Calculated properties

glassy InGaZnO₄, Zn atom (neighbours O at 1.94, 1.95, 1.97 and 2.05 Å; nearest metal Ga at 3.07 Å; 2.74 Å from the defect) at interstitial H (charge 0; as H on metal; nearest metals Zn at 1.8 Å, Zn at 2.7 Å, Ga at 3.0 Å, Ga at 3.3 Å and Ga at 3.3 Å) / HSE06 on r2SCAN geometries (remark: a learned potential made the glass; this form is never the stable one in HSE06) / net s spin on the atom (in its PAW sphere) -0.001 electrons / net p spin on the atom (in its PAW sphere) -0.002 electrons / net d spin on the atom (in its PAW sphere) 0.001 electrons